Formula  Symmetry  Case  expt.  Method  Remark  Result
Hf₂MoSiC₄  P3m1, No. 156  uniaxial strain ∥ [11̄00]: +2.25%  -  PET-OMAD-S (machine-learned potential)  -  lowest zone-center optical phonon frequency (negative if imaginary) 49.03 cm-1
MgMnSi  P4/nmm, No. 129  -  -  r²SCAN+D3(BJ)  not the ground state  density 3.845 g cm⁻³; mean nearest-neighbour (NN) spacing 2.525 angstrom; unit cell dimension a 3.810 angstrom; c-axis lattice parameter 6.384 angstrom; average distance from the Mg site to its 8 nearest neighbors 2.812 angstrom
NiPSe₃  C2/m, No. 12  -  -  rVV10  not the ground state; without LO-TO splitting  highest phonon wavenumber at q = 0 (without LO–TO splitting) 433 cm-1
SnGeMnTe4  Cm  -  -  rev-vdW-DF2+SOC  -  calculated E_gap 0.0 eV
Ge₂S₃Te  P3m1, No. 156  -  -  rVV10  -  bulk modulus B 38 GPa
LuTaSe₄  P2/c, No. 13  uniaxial strain ∥ [010]: -2%  -  DFT (PBEsol)  -  lowest zone-center optical phonon frequency (negative if imaginary) 40.46 cm-1
InGaAs₂  P3m1, No. 156  -  In0.5Ga0.5As (alloy, F-43m): thermal conductivity = 0.05 W/(cm K) (polycrystal, lattice part, minimum of the alloy series)  PET-OMAD-S (machine-learned potential)  -  isotropic average of the lattice thermal conductivity tensor at 300 K 13.57 W m-1 K-1; basal-plane (⊥ c) lattice thermal conductivity at T = 300 K 13.98 W m-1 K-1; phonon thermal conductivity along the c-axis at 300 K 12.74 W m-1 K-1; lattice thermal conductivity (κ_xx + κ_yy + κ_zz)/3 at 300 K with one isotope per element 13.65 W m-1 K-1
Ba₂SrSc  P4mm, No. 99  -  -  r²SCAN+SOC  -  mean atomic volume 50 A^3/atom